Calculations on a single gas-phase pair of neutral Sr and Y atoms (unrestricted formalism, lowest electronic state obtained) with scalar-relativistic CCSD(T) (remark: less sure, as one determinant describes the pair poorly; unlike r2SCAN's) yield a twice the total spin projection (2S_z) at 2.8 Å of 3.

With scalar-relativistic LDA, we obtain for a single gas-phase pair of neutral Se and Rb atoms (unrestricted formalism, lowest electronic state obtained) (remark: unlike r2SCAN's) a twice the total spin projection (2S_z) at 0.4 Å of 1.

Calculations on a single gas-phase pair of neutral La and Bi atoms (unrestricted formalism, lowest electronic state obtained) with scalar-relativistic MP2 (remark: unlike r2SCAN's) yield a twice the total spin projection (2S_z) at 0.7 Å of 4 and a twice the total spin projection (2S_z) at 1 Å of 0.00.

Calculations on a single gas-phase pair of neutral N and Xe atoms (unrestricted formalism, lowest electronic state obtained) with scalar-relativistic Hartree-Fock (remark: unlike r2SCAN's) yield a twice the total spin projection (2S_z) at 2 Å of 3.

With scalar-relativistic ωB97M-V, we obtain for an isolated pair of neutral K and Rb atoms (lowest electronic state found, spin-unrestricted) (remark: unlike r2SCAN's) a twice the total spin projection (2S_z) at 0.4 Å of 0.00 and a twice the total spin projection (2S_z) at 1.1 Å of 2.

With scalar-relativistic r2SCAN, we obtain for a single gas-phase pair of neutral P and In atoms (unrestricted formalism, lowest electronic state obtained) a twice the total spin projection (2S_z) at 1.3 Å of 0.00, a twice the total spin projection (2S_z) at 1.4 Å of 0.00, a twice the total spin projection (2S_z) at 1.5 Å of 0.00, a twice the total spin projection (2S_z) at 1.6 Å of 0.00, a twice the total spin projection (2S_z) at 1.8 Å of 0.00 and a twice the total spin projection (2S_z) at 2 Å of 2.

With scalar-relativistic r2SCAN, we obtain for a single gas-phase pair of neutral F and Te atoms (unrestricted formalism, lowest electronic state obtained) a twice the total spin projection (2S_z) at 0.5 Å of 1, a twice the total spin projection (2S_z) at 0.6 Å of 1, a twice the total spin projection (2S_z) at 0.7 Å of 1, a twice the total spin projection (2S_z) at 0.8 Å of 1, a twice the total spin projection (2S_z) at 0.9 Å of 1 and a twice the total spin projection (2S_z) at 1 Å of 1.

Calculations on a single gas-phase pair of neutral Te and Pt atoms (unrestricted formalism, lowest electronic state obtained) with scalar-relativistic PBE0 (remark: unlike r2SCAN's) yield a twice the total spin projection (2S_z) at 0.4 Å of 0.00.

Calculations on a single gas-phase pair of neutral P and Tl atoms (unrestricted formalism, lowest electronic state obtained) with scalar-relativistic PBE0 (remark: unlike r2SCAN's) yield a twice the total spin projection (2S_z) at 0.4 Å of 0.00, a twice the total spin projection (2S_z) at 0.45 Å of 0.00 and a twice the total spin projection (2S_z) at 0.5 Å of 0.00.

Calculations on a single gas-phase pair of neutral He and Os atoms (unrestricted formalism, lowest electronic state obtained) with scalar-relativistic CCSD(T) (remark: unlike r2SCAN's) yield a twice the total spin projection (2S_z) at 0.8 Å of 2, a twice the total spin projection (2S_z) at 0.9 Å of 2, a twice the total spin projection (2S_z) at 1 Å of 2, a twice the total spin projection (2S_z) at 1.1 Å of 2 and a twice the total spin projection (2S_z) at 1.2 Å of 2.

Calculations on an isolated pair of neutral Be and Co atoms (lowest electronic state found, spin-unrestricted) with scalar-relativistic r2SCAN (remark: spin-contaminated, so the true ground state's may differ) yield a twice the total spin projection (2S_z) at 1.5 Å of 1 and a twice the total spin projection (2S_z) at 1.6 Å of 1.

Calculations on an isolated pair of neutral W and Hg atoms (lowest electronic state found, spin-unrestricted) with scalar-relativistic CCSD(T) (remark: unlike r2SCAN's) yield a twice the total spin projection (2S_z) at 2 Å of 4.

With scalar-relativistic PBE0, we obtain for the W–W pair (neutral atoms, isolated) (unrestricted formalism, lowest electronic state obtained) (remark: unlike r2SCAN's) a twice the total spin projection (2S_z) at 0.7 Å of 0.00.

With scalar-relativistic ωB97M-V, we obtain for a single gas-phase pair of neutral Cl and Ta atoms (unrestricted formalism, lowest electronic state obtained) (remark: unlike r2SCAN's) a twice the total spin projection (2S_z) at 1.8 Å of 2 and a twice the total spin projection (2S_z) at 2 Å of 2.

Calculations on a single gas-phase pair of neutral Rb and In atoms (unrestricted formalism, lowest electronic state obtained) with scalar-relativistic r2SCAN yield a twice the total spin projection (2S_z) at 0.3 Å of 2, a twice the total spin projection (2S_z) at 0.35 Å of 2, a twice the total spin projection (2S_z) at 0.4 Å of 2, a twice the total spin projection (2S_z) at 0.45 Å of 4, a twice the total spin projection (2S_z) at 0.5 Å of 4 and a twice the total spin projection (2S_z) at 0.6 Å of 4.

With scalar-relativistic PBE0, we obtain for a single gas-phase pair of neutral Ge and In atoms (unrestricted formalism, lowest electronic state obtained) (remark: unlike r2SCAN's) a twice the total spin projection (2S_z) at 0.35 Å of 3.

With scalar-relativistic MP2, we obtain for a single gas-phase pair of neutral Si and Cs atoms (unrestricted formalism, lowest electronic state obtained) (remark: unlike r2SCAN's) a twice the total spin projection (2S_z) at 1.1 Å of 1.

With scalar-relativistic PBE0, we obtain for a single gas-phase pair of neutral F and Nb atoms (unrestricted formalism, lowest electronic state obtained) (remark: unlike r2SCAN's) a twice the total spin projection (2S_z) at 0.7 Å of 0.00, a twice the total spin projection (2S_z) at 1.1 Å of 2, a twice the total spin projection (2S_z) at 1.2 Å of 2 and a twice the total spin projection (2S_z) at 1.5 Å of 2.

Calculations on a single gas-phase pair of neutral Zn and Bi atoms (unrestricted formalism, lowest electronic state obtained) with scalar-relativistic r2SCAN yield a twice the total spin projection (2S_z) at 0.9 Å of 1, a twice the total spin projection (2S_z) at 1 Å of 1, a twice the total spin projection (2S_z) at 1.1 Å of 1, a twice the total spin projection (2S_z) at 1.2 Å of 1, a twice the total spin projection (2S_z) at 1.3 Å of 1 and a twice the total spin projection (2S_z) at 1.4 Å of 1.

With scalar-relativistic CCSD(T), we obtain for a single gas-phase pair of neutral Kr and Hf atoms (unrestricted formalism, lowest electronic state obtained) (remark: unlike r2SCAN's) a twice the total spin projection (2S_z) at 1.1 Å of 0.00, a twice the total spin projection (2S_z) at 1.2 Å of 2, a twice the total spin projection (2S_z) at 1.3 Å of 2, a twice the total spin projection (2S_z) at 1.4 Å of 2, a twice the total spin projection (2S_z) at 1.5 Å of 2 and a twice the total spin projection (2S_z) at 1.6 Å of 2.

Calculations on a single gas-phase pair of neutral Y and W atoms (unrestricted formalism, lowest electronic state obtained) with scalar-relativistic r2SCAN (remark: spin-contaminated, so the true ground state's may differ) yield a twice the total spin projection (2S_z) at 1.8 Å of 1 and a twice the total spin projection (2S_z) at 2.2 Å of 3.

Calculations on an isolated pair of neutral Br and Zr atoms (lowest electronic state found, spin-unrestricted) with scalar-relativistic PBE0 (remark: unlike r2SCAN's) yield a twice the total spin projection (2S_z) at 0.45 Å of 1 and a twice the total spin projection (2S_z) at 2.2 Å of 3.

Calculations on a single gas-phase pair of neutral H and Rh atoms (unrestricted formalism, lowest electronic state obtained) with scalar-relativistic MP2 (remark: unlike r2SCAN's) yield a twice the total spin projection (2S_z) at 0.3 Å of 0.00, a twice the total spin projection (2S_z) at 0.35 Å of 0.00 and a twice the total spin projection (2S_z) at 0.4 Å of 0.00.

Calculations on a single gas-phase pair of neutral N and Nb atoms (unrestricted formalism, lowest electronic state obtained) with scalar-relativistic PBE0 (remark: unlike r2SCAN's) yield a twice the total spin projection (2S_z) at 0.8 Å of 2, a twice the total spin projection (2S_z) at 0.9 Å of 2 and a twice the total spin projection (2S_z) at 1 Å of 2.